Computed values

non-crystalline B0.65Al0.35OxNy (N/(N+O) = 0.24) was studied in r²SCAN+rVV10 (remark: a learned potential made the glass), where its dens. equals 2.365 g/cc, its Young's modulus equals 87.1 GPa, its mean coordination of the cations equals 3.50, its average bond length equals 1.587 Å and its formation energy E_f equals -2.29 eV atom⁻¹.
a-B24Co22Fe54 was studied in DFT-r2SCAN (remark: a learned potential made the glass), where its dens. equals 7.555 g/cc, its mean coordination equals 12.2, its average bond length equals 2.430 Å and its formation energy E_f equals -0.0132 eV atom⁻¹.
Within r²SCAN+rVV10, non-crystalline Ge24Sb20Se56 (remark: a learned potential made the glass) is found to have a dens. of 4.837 g/cc, a Young's modulus of 20.8 GPa, a mean coordination of 2.71, an average bond length of 2.518 Å and a formation energy E_f of -0.160 eV atom⁻¹.
Within DFT-r2SCAN, amorphous Fe68B32 (remark: a learned potential made the glass) is found to have a dens. of 7.109 g/cc, a mean coordination of 11.9, an average bond length of 2.395 Å and a formation energy E_f of -0.0266 eV atom⁻¹.
Within a learned potential, amorphous Mg50Al31Si19 oxide is found to have a dens. of 2.803 g/cc, a number density (ρN) of 83.55 atoms/nm³ and an average cation CN of 4.493.
amorphous Si66Al24Ca10 oxide was studied in r²SCAN+rVV10 (remark: a learned potential made the glass), where its dens. equals 2.512 g/cc, its Young's modulus equals 76.6 GPa, its mean coordination of the cations equals 4.29, its average bond length equals 1.782 Å and its formation energy E_f equals -3.06 eV atom⁻¹.
Within r²SCAN+rVV10, non-crystalline Si0.68Y0.2Al0.12OxNy (N/(N+O) = 0.2) (remark: a learned potential made the glass) is found to have a dens. of 3.234 g/cc, a Young's modulus of 114 GPa, a mean coordination of the cations of 4.54, an average bond length of 1.876 Å and a formation energy E_f of -2.75 eV atom⁻¹.
non-crystalline Al0.36B0.31Mg0.17Zr0.16OxNy (N/(N+O) = 0.08) was studied in r²SCAN+rVV10 (remark: a learned potential made the glass), where its dens. equals 3.303 g/cc, its Young's modulus equals 111 GPa, its mean coordination of the cations equals 4.40, its average bond length equals 1.839 Å and its formation energy E_f equals -2.89 eV atom⁻¹.
non-crystalline Ge11.5Sb24Se64.5 was studied in a learned potential, where its dens. equals 4.729 g/cc and its number density (ρN) equals 32.17 atoms/nm³.
a-Co24Fe60P16 was studied in DFT-r2SCAN (remark: a learned potential made the glass), where its dens. equals 7.498 g/cc, its mean coordination equals 12.4, its average bond length equals 2.551 Å and its formation energy E_f equals -0.0876 eV atom⁻¹.
non-crystalline Mg0.65Al0.35O1.175 was studied in a learned potential, where its dens. equals 2.927 g/cc, its number density (ρN) equals 87.05 atoms/nm³ and its average cation CN equals 4.591.
Within DFT-r2SCAN, a-B29Ni71 (remark: a learned potential made the glass) is found to have a dens. of 8.122 g/cc, a mean coordination of 11.7, an average bond length of 2.332 Å and a formation energy E_f of -0.145 eV atom⁻¹.